CoCl3 (space group P-31m, trigonal) / HSE06 / calculated electronic band gap: 3.35 eV
V2Mn3CoSi2 (space group R3m, rhombohedral) / r2SCAN+rVV10 / calculated electronic band gap: 0.00 eV
Pb5STe4 (space group C2/m) / LDA / calculated electronic band gap: 0.56 eV
Ag2AlF5, (010) film, about 14 Å thick (on the ordered crystal's own axes), with H for the outermost F / HSE06 / calculated electronic band gap: 2.54 eV